Formula  Symmetry  lab value  Functional  Result
HfIrSi  Pnma  -  r²SCAN  volume 15.7 Å³/atom
F5Mn2  C2/m  F5Mn2 (phase not stated): Curie-Weiss temperature = -45 K (magnetic susceptibility)  r²SCAN+U fit to orders  magnon bandwidth by the fit to orders 110 meV; Curie-Weiss temperature by the fit to orders 347 K; magnon speed by the fit to orders 8.3 km/s; mean-field Néel temperature by the fit to orders 460 K
Li2HfCl4F2  I4/mmm  -  HSE  calculated least direct gap 4.42 eV
O3PdSe  C2/m  -  HSE06+D3  magnetic moment 0.00 μB/atom